{"compound": "CsLi₅Bi₂", "space_group": "P3m1", "method": "HSE06", "calculated band-gap energy [eV]": 0.30}
{"compound": "BaCaMgTe₃", "space_group": "Cmcm", "system": "+3% equibiaxial strain in (100), other strain components zero", "method": "HSE06", "calculated band-gap energy [eV]": 2.38}
{"compound": "BaLuO₆Br", "space_group": "P312", "method": "HSE06", "calculated band-gap energy [eV]": 2.94}
{"compound": "InAl3Se4", "space_group": "P63mc", "system": "at 1.5 GPa", "method": "r2SCAN+D3(BJ)", "calculated band-gap energy [eV]": 1.26}